DFT results

Si$_{0.5}$Ge$_{0.5}$(100)-(2×1) with the dangling bond of every dimer atom saturated by one H, surface Si atom (bonded to Si and 2 Ge, and to O of the adsorbate; level with the adsorbate-free surface's top heavy atom) beside reacted MeCHO (turned into C2H5O (with H from the slab, on Si)), adsorbed at an areal density of 0.82/nm² by r2SCAN on r2SCAN+rVV10 geometries (remark: one random arrangement of the alloy; other products may be lower) → Bader charge on Si in the ground state 1.11 e, Bader atomic charge q(Si) in the core-hole final state, hole charge counted 0.22 e
4H-SiC (P6$_3$mc), C-site vacancy (V$_{C}$), polytype 4H, defect charge -2, C position with 4-fold Si coordination at 1.89 Å by DFT-r2SCAN (remark: the vacancy's electrons may be shared out unevenly) → QTAIM charge of a single Si atom 1.2 Å away from the defect centre 1.74 e, QTAIM charge of a single Si atom 1.8 Å away from the defect centre 1.67 e, avg. Bader charge (2 Si sites, 1.9 Å from defect center) 1.64 e, mean Bader charge on the 4 C atoms in the lower-valued of 2 groups at 3.0 Å from the defect centre -2.68 e, 2-atom average QTAIM charge for the higher-valued of 2 kinds of C site 3.0 Å from the defect centre -2.63 e, avg. Bader charge (5 C sites, 3.2 Å from defect center) -2.75 e
bare CoSi2(111), ending in a Si-Co-Si trilayer, surface Si atom (bonded to H, 3 Co and 3 Si; level with the adsorbate-free surface's top heavy atom) beside reacted AlHMe2 (split into CH3Al (on Co and Si), H (on Co and Si) and CH3 (on Si)), coverage 0.91 per nm² by r2SCAN on r2SCAN+rVV10 geometries (remark: other products may be lower) → Bader charge on Si in the ground state 0.79 e, Bader atomic charge q(Si) in the core-hole final state, hole charge counted -0.23 e
amorphous SiO$_2$ surface at a coverage of 4.1 OH per nm², surface Si atom (bonded to H and 3 O; 1.2 Å below the adsorbate-free surface's top heavy atom) beside reacted AlHMe2 (split into C2H6Al (on O) and H (on Si)), adsorbed at an areal density of 0.69/nm² by r2SCAN on r2SCAN+rVV10 geometries (remark: one small patch, and a learned potential made the glass; the surface is metastable, as it has a lower form; other products may be lower) → Bader charge on Si in the ground state 3.10 e, Bader atomic charge q(Si) in the core-hole final state, hole charge counted 3.04 e
hydroxylated monoclinic HfO2(-111), with 2.3 terminal OH and 2.3 bridging OH per nm², Si atom (bonded to 4 F, and to 2 O of the surface) of intact adsorbed SiF4, coverage 0.76 per nm² by r2SCAN on r2SCAN+rVV10 geometries → Bader charge on Si in the ground state 3.29 e, Bader atomic charge q(Si) in the core-hole final state, hole charge counted 3.51 e, Bader electron gain ΔN of the adsorbate in response to core ionization (overestimates the transferred charge) 0.40
Si2N2O (Cmc21), Sb on Si's site, charge +1, atom: Si with 1 O at 1.62 Å and 3 N at 1.70 to 1.74 Å, 3.1 Å from the defect by DFT-r2SCAN → ground-state Bader charge of Si 3.13 e, change in Si Bader charge relative to the perfect crystal 0.00 e
Cu (Fm$\bar{3}$m), Si diffusion by exchange with a vacancy, replacing copper, with a copper-site vacancy as its partner by DFT-r2SCAN → Bader charge on Si at the saddle point 0.33 e, local magnetic moment on Si in the transition state 0.0 μB, saddle-point relaxation volume -1.2 Å3, nearest silicon-copper distance at the transition state 2.28 Å
bare NiSi (010) substrate (Pnma axes, b < a, c), surface Si atom (bonded to 4 Ni and Si, and to O of the adsorbate; 0.1 Å above the adsorbate-free surface's top heavy atom; one of 2 alike) beside intact adsorbed Mo(CO)6, adsorbed at an areal density of 0.89/nm² by r2SCAN on r2SCAN+rVV10 geometries (remark: the thin slab distorts; the surface is metastable, as it has a lower form; at best metastable, as a reacted form is lower; a bond of the surface opens) → Bader charge on Si in the ground state 1.09 e, Bader atomic charge q(Si) in the core-hole final state, hole charge counted 0.41 e, initial-state Si 2p3/2 CLS range over like atoms (max − min) 0.13 eV
clean m-ZrO$_2$($\bar{1}$11), Si atom (in C3H10NSi; bonded to N and 3 C) of reacted SiMe3(NHSiMe3) (split into C3H9Si (on O) and C3H10NSi (on Zr)), adsorbed at an areal density of 0.75/nm² by r2SCAN on r2SCAN+rVV10 geometries (remark: other products may be lower) → Bader charge on Si in the ground state 2.85 e, Bader atomic charge q(Si) in the core-hole final state, hole charge counted 2.10 e, Bader electron gain ΔN of the adsorbate in response to core ionization (overestimates the transferred charge) 0.18
bare β-Si3N4(0001), surface Si atom (bonded to 3 N, and to Cl of the adsorbate; 0.1 Å below the adsorbate-free surface's top heavy atom; one of 3 alike) beside the adsorbed product of the step HfCl3* → HfCl2* + Cl* (earlier: HfCl4 dissociates at its bond to Cl), coverage 0.67 per nm² by r2SCAN on r2SCAN+rVV10 geometries (remark: the surface is metastable, as it has a lower form; the product may have lower forms) → Bader charge on Si in the ground state 3.03 e, Bader atomic charge q(Si) in the core-hole final state, hole charge counted 2.83 e, initial-state Si 2p3/2 CLS range over like atoms (max − min) 0.28 eV
Si(100)-p(2×2) (clean, buckled dimers), surface Si atom (bonded to 3 Si, and to O of the adsorbate; 0.3 Å below the adsorbate-free surface's top heavy atom) beside reacted SOCl2 (split into OS (on Si) and 2 × Cl (on Si)), adsorbed at an areal density of 0.85/nm² by r2SCAN on r2SCAN+rVV10 geometries (remark: other products may be lower) → Bader charge on Si in the ground state 0.77 e, Bader atomic charge q(Si) in the core-hole final state, hole charge counted -0.24 e
bare Ru(0001) surface, Si atom (in C2H6NSi; bonded to N, and to 3 Ru of the surface) of reacted SiH3(NMe2) (split into C2H6NSi (on Ru) and 3 × H (on Ru)), adsorbed at an areal density of 0.99/nm² by r2SCAN on r2SCAN+rVV10 geometries (remark: other products may be lower) → Bader charge on Si in the ground state 1.61 e, Bader atomic charge q(Si) in the core-hole final state, hole charge counted 0.77 e, Bader electron gain ΔN of the adsorbate in response to core ionization (overestimates the transferred charge) 1.68
N1 Nb1 (P$\bar{6}$m2), Si diffusion by exchange with a vacancy, replacing nitrogen, with a nitrogen-site vacancy as its partner by DFT-r2SCAN → Bader charge on Si at the saddle point -0.24 e, local magnetic moment on Si in the transition state 0.02 μB, saddle-point relaxation volume 12.9 Å3, nearest silicon-nitrogen distance at the transition state 2.06 Å, nearest silicon-niobium distance at the transition state 2.33 Å
bare Mo(110) surface, Si atom (bonded to H and 3 Cl) of intact adsorbed SiHCl3, adsorbed at an areal density of 0.89/nm² by r2SCAN on r2SCAN+rVV10 geometries (remark: at best metastable, as a reacted form is lower) → Bader charge on Si in the ground state 2.78 e, Bader atomic charge q(Si) in the core-hole final state, hole charge counted 1.71 e, Bader electron gain ΔN of the adsorbate in response to core ionization (overestimates the transferred charge) 0.98
Si atom dissolved interstitially in amorphous Ta$_2$N, initially placed in the largest voids and relaxed, averaged over sites by DFT-r2SCAN (remark: a learned potential made the glass) → net atomic charge of Si at its resting site from Bader analysis -0.59 e, volume of the Bader basin of Si at its resting site 15.9 Å3, on-site magnetic moment of silicon in its relaxed configuration 0.0 μB, first-neighbour distance of the Si atom at its local energy minimum 2.28 Å
bare C54-TiSi2(001), surface Si atom (bonded to 2 Si and 3 Ti, and to O and C of the adsorbate; level with the adsorbate-free surface's top heavy atom) beside intact adsorbed CoCp(CO)2, coverage 0.64 per nm² by r2SCAN on r2SCAN+rVV10 geometries (remark: the thin slab distorts; the surface is metastable, as it has a lower form; at best metastable, as a reacted form is lower; a bond of the surface opens) → Bader charge on Si in the ground state 0.43 e, Bader atomic charge q(Si) in the core-hole final state, hole charge counted -0.14 e
clean (100) surface of TiN, Si atom (bonded to O and 3 C) of intact adsorbed SiMe3(OEt), adsorbed at an areal density of 0.86/nm² by r2SCAN on r2SCAN+rVV10 geometries (remark: the hole is probably overscreened in this small cell) → Bader atomic charge q(Si) in the core-hole final state, hole charge counted 2.15 e, Bader electron gain ΔN of the adsorbate in response to core ionization (overestimates the transferred charge) 0.55
Si atom dissolved interstitially in amorphous WSi$_2$, initially placed in the largest voids and relaxed, averaged over sites by DFT-r2SCAN (remark: a learned potential made the glass) → net atomic charge of Si at its resting site from Bader analysis -0.06 e, volume of the Bader basin of Si at its resting site 14.4 Å3, on-site magnetic moment of silicon in its relaxed configuration 0.0 μB, first-neighbour distance of the Si atom at its local energy minimum 2.38 Å
rutile GeO$_2$, O-site vacancy adjacent to a Si atom occupying a Ge lattice site (V$_{O}$–Si$_{Ge}$), charge 0, atom: Si with 5 O at 1.67 to 1.76 Å, part of the defect by DFT-r2SCAN (remark: the vacancy's electrons may be shared out unevenly) → ground-state Bader charge of Si 3.20 e
bare Rh(111) surface, Si atom (in C4H12N2Si; bonded to 2 N, and to 3 Rh of the surface) of reacted SiH2(NMe2)2 (split into C4H12N2Si (on Rh) and 2 × H (on Rh)), adsorbed at an areal density of 1.01/nm² by r2SCAN on r2SCAN+rVV10 geometries (remark: other products may be lower) → Bader charge on Si in the ground state 2.20 e, Bader atomic charge q(Si) in the core-hole final state, hole charge counted 1.42 e, Bader electron gain ΔN of the adsorbate in response to core ionization (overestimates the transferred charge) 1.51
clean (10$\bar{1}$0) surface of AlN, Si atom (bonded to 3 C and Cl) of intact adsorbed SiMe3Cl, adsorbed at an areal density of 1.08/nm² by r2SCAN on r2SCAN+rVV10 geometries (remark: at best metastable, as a reacted form is lower) → Bader charge on Si in the ground state 2.79 e, Bader atomic charge q(Si) in the core-hole final state, hole charge counted 1.81 e, Bader electron gain ΔN of the adsorbate in response to core ionization (overestimates the transferred charge) 0.17
Si atom dissolved interstitially in amorphous W$_2$C, initially placed in the largest voids and relaxed, averaged over sites by DFT-r2SCAN (remark: a learned potential made the glass) → electrons lost by Si at the lowest-barrier hop's transition state (Bader analysis) 0.41 e, Bader atomic volume of Si at the saddle point of the lowest-barrier jump 11.5 Å3, Si magmom at the transition state of the easiest hop 0.0 μB, shortest interatomic distance to Si at the saddle point of the minimum-barrier jump 2.02 Å
cubic In$_2$O$_3$, In-site vacancy adjacent to a Si atom occupying an In lattice site (V$_{In}$–Si$_{In}$), charge -2, on the In site with 6 O at 2.18 Å and the In site with 6 O at 2.13 to 2.23 Å, atom: Si with 4 O at 1.63 to 1.68 Å, part of the defect by DFT-r2SCAN → ground-state Bader charge of Si 3.15 e
zinc-blende GaAs (F-43m), O on As's site next to Si on Ga's site, charge 0, atom: Si with 1 O at 1.62 Å and 3 As at 2.37 to 2.51 Å, part of the defect by DFT-r2SCAN → ground-state Bader charge of Si 1.85 e